single gas-phase pair of neutral F and Sc atoms, lowest electronic state found, unrestricted calculation / scalar-relativistic r2SCAN / expectation value of S² (0.9 Å apart) 2.00 / expectation value of S² (1 Å apart) 2.00 / expectation value of S² (1.1 Å apart) 0.00 / expectation value of S² (1.2 Å apart) 0.00 / expectation value of S² (1.3 Å apart) 0.00 / expectation value of S² (1.4 Å apart) 0.00
single gas-phase pair of neutral B and Cs atoms, lowest electronic state found, unrestricted calculation / scalar-relativistic r2SCAN / expectation value of S² (2 Å apart) 2.03 / expectation value of S² (2.2 Å apart) 2.02 / expectation value of S² (2.4 Å apart) 2.01
single gas-phase pair of neutral Ne and Cl atoms, lowest electronic state found, unrestricted calculation / scalar-relativistic r2SCAN / expectation value of S² (0.4 Å apart) 1.46 / expectation value of S² (0.45 Å apart) 0.75 / expectation value of S² (0.5 Å apart) 0.76 / expectation value of S² (0.6 Å apart) 0.76 / expectation value of S² (0.7 Å apart) 0.76 / expectation value of S² (0.8 Å apart) 0.76
an isolated pair of neutral K and Pb atoms, lowest electronic state found, spin-unrestricted / scalar-relativistic r2SCAN / expectation value of S² (0.3 Å apart) 0.75 / expectation value of S² (0.35 Å apart) 0.76 / expectation value of S² (0.4 Å apart) 0.76 / expectation value of S² (0.45 Å apart) 0.76 / expectation value of S² (0.5 Å apart) 3.76 / expectation value of S² (0.6 Å apart) 8.76
single gas-phase pair of neutral Na and Fe atoms, lowest electronic state found, unrestricted calculation / scalar-relativistic r2SCAN / expectation value of S² (0.15 Å apart) 0.78 / expectation value of S² (0.2 Å apart) 0.77 / expectation value of S² (0.25 Å apart) 0.75 / expectation value of S² (0.3 Å apart) 0.75 / expectation value of S² (0.35 Å apart) 0.78 / expectation value of S² (0.4 Å apart) 0.78
single gas-phase pair of neutral Na and Zr atoms, lowest electronic state found, unrestricted calculation / scalar-relativistic r2SCAN / expectation value of S² (0.5 Å apart) 0.76 / expectation value of S² (0.6 Å apart) 0.75 / expectation value of S² (0.7 Å apart) 0.75 / expectation value of S² (0.8 Å apart) 0.78 / expectation value of S² (0.9 Å apart) 0.79 / expectation value of S² (1 Å apart) 0.79
an isolated pair of neutral Ni and In atoms, lowest electronic state found, spin-unrestricted / scalar-relativistic r2SCAN / expectation value of S² (0.7 Å apart) 0.76 / expectation value of S² (0.8 Å apart) 3.76 / expectation value of S² (0.9 Å apart) 3.76 / expectation value of S² (1 Å apart) 3.77 / expectation value of S² (1.1 Å apart) 3.77 / expectation value of S² (1.2 Å apart) 0.79
single gas-phase pair of neutral K and Y atoms, lowest electronic state found, unrestricted calculation / scalar-relativistic r2SCAN / expectation value of S² (0.6 Å apart) 2.00 / expectation value of S² (0.7 Å apart) 2.00 / expectation value of S² (0.8 Å apart) 2.01 / expectation value of S² (0.9 Å apart) 2.01 / expectation value of S² (1 Å apart) 2.00 / expectation value of S² (1.1 Å apart) 6.01